First-principles data

crystal	system	theory	remark	result
elementary step SiF(CH$_{3}$)$_{3}$* + * → Si(CH$_{3}$)$_{3}$* + F* on Mo(110)	-	harmonic transition-state theory on optB88-vdW//rev-vdW-DF2	the same calculation in rev-vdW-DF2 missed its lab check on barriers	log10 of the forward rate constant in s⁻¹ (200 °C) 3.5; log10 of the forward rate constant in s⁻¹ (300 °C) 4.8; log10 of the forward rate constant in s⁻¹ (400 °C) 5.7; log10 of the backward rate constant in s⁻¹ (300 °C, per site at unit coverages) 2.5; log10 of the reaction probability per collision from the gas (300 °C) -5.7
reaction Ru(dmbd)* + O* → Ru(CH3C(CH)C(CH2)CH3)* + OH* on Ru(10-11)	dmbd: 2,3-dimethylbutadiene	harmonic transition-state theory on rev-vdW-DF2	this method missed its lab check on barriers	log10 of the forward rate constant in s⁻¹ (200 °C, per site at unit coverages) -1.9; log10 of the forward rate constant in s⁻¹ (300 °C, per site at unit coverages) 0.8; log10 of the forward rate constant in s⁻¹ (400 °C, per site at unit coverages) 2.7; log10 of the backward rate constant in s⁻¹ (300 °C, per site at unit coverages) 2.2